Calculations on Al substituting for Si (Al_Si) in low quartz (SiO₂) (total magnetic moment 1 μB for q = 0 and 0 μB for q = -1) with DD-r2SCAN (remark: the carrier changes its orbital on the way; such barriers missed their lab check, and real ones can be far lower) yield a nonradiative hole capture barrier in the Marcus approximation, charge state -1 before capture of 0.30 eV.
With r²SCAN, we obtain for an O atom (bonded to 2 In, 1 Ga and 1 Zn at 1.85 to 2.22 Å) in a-InGaZnO₄ obtained at a quenching rate of 3 K ps⁻¹ (quenched structure 4, no defects) (remark: such values missed their lab check; a learned potential made the glass) an electric quadrupole coupling constant C_Q of the O-17 nucleus of -2.49 MHz and an EFG tensor asymmetry of 0.47.
Calculations on the reaction Ru(CH2)* → Ru* + CH2* on Ru(0001) with RPBE//rev-vdW-DF2 (remark: this method puts whole depositions too far uphill) yield a reaction energy for separately adsorbed reactants and products of -0.07 eV.
With HSE06-D3(BJ)//r2SCAN+rVV10, we obtain for the reaction N-H* + Hf(MeCp)2Me(OMe) → N-Hf(MeCp)2(OMe)* + CH4 (first ligand exchange) on β-Si₃N₄(0001), surface coverage 6.0 NH₂ nm⁻² and 6.0 NH nm⁻² (A = 1.50 nm² per surface cell) (remark: not checked against measurements) a binding energy before reaction (negative if bound) of -0.83 eV, an overall reaction energy, from separated reactants to separated products of -1.32 eV, an E(separated products, best site found) − E(separated reactants) of -1.48 eV, a reaction energy ΔE, separated reactants → adsorbed products (before desorption) of -1.51 eV and a desorption energy E_des (gaseous product) of 0.19 eV.
Calculations on the reaction Si2H6(g) → Si2H5* + H* (dissociative adsorption) at the two atoms of one dimer (bare Si and bare Si) on clean Si(001)-2x1 (A = 2.36 nm² per surface cell) with r2SCAN+rVV10 (remark: not checked against measurements) yield a binding energy before reaction (negative if bound) of -0.63 eV and an E(product) − E(separated reactants) of -2.54 eV.
With DD-r2SCAN, we obtain for Se substituting for O (Se_O) in m-HfO₂ (O site with 4 Hf ligands, mean bond length 2.20 Å, net spin moment 0 μB when the charge is +4 and 1 μB when it is +3, metastable geometry at charge +3) (remark: it has rearranged away from the named sites; one charge is never the lowest (negative U); an unsure charge correction; such values missed their lab check) a free-to-bound emission linewidth at 0 K (electron capture in charge state +4) of 0.59 eV.
With HISS, we obtain for a Si dangling bond (backed by three Si, a centre of the Pb family) near the interface of SiO2 on Si(001) under 1.5% biaxial compression (at a depth of 0.9 Å in the Si from interface 1) (remark: one site in one model; the same calculation in HSE06 failed its lab check) an effective correlation energy U for defect charge q = 0 of 1.07 eV.
With HSE, we obtain for Ga substituting for Zr (Ga_Zr) in Pb₂ZrTiO₆ (R3m) (remark: not checked against measurements) a highest stable charge state of 1 e and a lowest stable defect charge state of -1 e.
With a mean-field microkinetic model on r2SCAN+rVV10//rev-vdW-DF2 (worse than guessing on published processes), we obtain for the thermal ALD cycle MoBr₄ / purge / HCHO / purge for Mo on Mo(110) (doses: 10 Pa for 2 s then 100 Pa for 10 s, with 5 s purges) (remark: this model missed its lab check; saturation is unsure, as dense layers rebuild the surface; no growth of Mo, with solid C favoured; that may be false, as this functional puts deposition too far uphill) a net Mo loading per cycle at T = 100 °C of 0.00 atoms/nm², a net Mo loading per cycle at T = 200 °C of 0.00 atoms/nm², a net Mo loading per cycle at T = 300 °C of 0.00 atoms/nm² and a net Mo loading per cycle at T = 400 °C of 0.00 atoms/nm².